Simulation summary

Task: estimate the HSE06 result for a bismuth-for-vanadium substitution (Bi_V) in α-Zn3V2O8 (1 in every 4 substituted).
Answer: substitutional energy 7.15 eV

Q: What does r2SCAN give for a neutral cesium interstitial (Cs_i) in Cs3H2F (P-3m1) (24 atoms per supercell, pure elements as reference)?
A: The ΔEf is 2.85 eV.

Q: What does r2SCAN give for the (10-10) surface of YbAuSb (P63mc) (4.0 Å film)?
A: The γ_surf is 0.82 J/m2.

Q: What does HSE06 give for Ti2AgCu3 (P3m1)?
A: The mean density of states in a window of roughly ±0.2 eV centred on EF is 0.644 states/eV per atom.

Task: estimate the EAM (force field) result for TaTi2Mo5 (P42/mmc).
Answer: volume 16.2 Å3/atom

Q: What does r2SCAN give for Co2NiPt3Cu8 (C2) (remark: doubtful: it includes the strain energy of another functional's geometry)?
A: The energy of mixing ΔE_mix (reference states: CoPt2Cu4 and CoNi2Cu4, both in space group Immm) is 3.436 meV/atom.

Q: What does HSE06 give for a Sc2SiSe(10-10) slab (R-3m) (slab thickness = 10.9 Å) (remark: doubtful: it includes the strain energy of another functional's geometry)?
A: The γ_surf is 1.70 J/m2.

Task: estimate the PBEsol result for TiNb5 (C2/m).
Answer: mean density of states in a window of roughly ±0.4 eV centred on EF 1.445 states/eV per atom

Task: estimate the vdW-DF2 result for a RhPtNi2(110) slab (P4mm) (slab thickness = 7.5 Å).
Answer: mean density of states in a window of roughly ±0.2 eV centred on EF 1.807 states/eV per atom, spin polarization around the Fermi energy -27.10 % and maximum local spin moment 0.675 μB

Q: What does LDA give for a 2D sheet of WReSe4?
A: The work function φ is 4.47 eV.

Q: What does r2SCAN give for a CaO3(100) slab (Aea2) (slab thickness = 11.3 Å)?
A: The theoretical Eg (direct) is 2.735 eV.

Task: estimate the N12-SX result for CaNi4O8 (R-3m) (remark: doubtful).
Answer: theoretical widest band gap in the vicinity of the Fermi level 1.289 eV

Q: What does r2SCAN give for a gallium-for-vanadium substitution (Ga_V) in UV2O6 (P-31m) (1 in every 6 substituted)?
A: The net magnetic moment of the simulation cell (spin only) is 10 μB and the maximum local spin moment is 1.111 μB.

Q: What does PBEsol give for a neutral gold vacancy (V_Au) in PdAu (C2/m) (36-atom supercell, Pd-rich conditions)?
A: The ΔEf is 1.33 eV.

Task: estimate the PET-OMAD-S+D3(BJ) (machine-learned potential) result for In2AlGa5Te4S4 (Cm).
Answer: compression modulus 37 GPa

Q: What does PBEsol give for ordered Hf0.5Ti0.5O2 (P2/c) (remark: doubtful: the cells may differ in a second way, such as a distortion that only some of them made, so their differences needn't come from the stated change)?
A: The mh* (harmonic average over directions) is 1.830 m_e.

Q: What does WC give for neutral antisite zinc on the indium sublattice (Zn_In) (site 1 of 3) in MgLa2Zn3In4 (P-4m2) (30 atoms per supercell, pure elements as reference) (remark: doubtful: it includes the strain energy of another functional's geometry)?
A: The ΔEf is 0.26 eV.

Task: estimate the r2SCAN result for a copper-for-titanium substitution (Cu_Ti) (15-fold site) in Ti5Ge3 (P63/mcm) (1 in every 20 substituted).
Answer: substitutional energy 1.94 eV

Q: What does HSE06 give for LuSeH (P-6m2)?
A: The theoretical bandgap energy is 2.16 eV.

Task: estimate the r2SCAN+rVV10 result for the (100) surface of VCoNi2Si5 (Imm2) (7.6 Å film).
Answer: work function φ 4.81 eV

Q: What does BLYP give for an Ag2V2TiS6(110) slab (C2/m) (slab thickness = 9.5 Å) (remark: doubtful: it includes the strain energy of another functional's geometry)?
A: The γ_surf is 0.12 J/m2.

Q: What does HISS give for a tin-for-niobium substitution (Sn_Nb) in TiNb2Mo (Fm-3m) (1 in every 32 substituted)?
A: The mean density of states in a window of roughly ±0.4 eV centred on EF is 1.075 states/eV per atom.

Q: What does LDA give for a Nb4Au(001) slab (C2/m) (slab thickness = 21.7 Å)?
A: The work function φ is 3.63 eV.

Q: What does WC give for the (110) surface of VN (I41md) (7.5 Å film) (remark: doubtful: it includes the strain energy of another functional's geometry)?
A: The γ_surf is 3.42 J/m2.

Q: What does HSE06 give for a mercury-for-indium substitution (Hg_In) (site 6 of 7) in In7GaAs6Sb2 (Pm) (1 in every 14 substituted)?
A: The theoretical highest occupied to lowest unoccupied eigenvalue gap is 0.000 eV.

Task: estimate the r2SCAN result for a Ti(11-20) slab (R-3m) (slab thickness = 7.2 Å).
Answer: mean density of states in a window of roughly ±0.2 eV centred on EF 1.204 states/eV per atom

Q: What does PBEsol give for La4Zn4Al3In (Pm)?
A: The compression modulus is 59 GPa.

Task: estimate the PBEsol result for a Mg2Pd2Ga3(001) slab (C2/m) (slab thickness = 18.6 Å).
Answer: mean density of states in a window of roughly ±0.2 eV centred on EF 0.342 states/eV per atom

Task: estimate the r2SCAN result for an Au5Ag4(100) slab (I4/mmm) (slab thickness = 4.3 Å) (remark: doubtful).
Answer: work function φ 4.87 eV

Q: What does HSE06 give for CoPt2Al4 (C2/m)?
A: The volume is 14.5 Å3/atom.

Task: estimate the optB88-vdW result for a neutral strontium vacancy (V_Sr) in Sr2Zr2Sb2OF2 (I4/mmm) (36 atoms per supercell, pure elements as reference) (remark: doubtful: it includes the strain energy of another functional's geometry).
Answer: ΔEf 4.33 eV

Q: What does PBEsol+SOC give for a germanium-for-sulfur substitution (Ge_S) in zinc-blende BeS (1 in every 27 substituted)?
A: The net magnetic moment of the simulation cell (spin only) is 1.983 μB, the maximum local spin moment is 0.555 μB and the maximum absolute local orbital moment is 0.030 μB.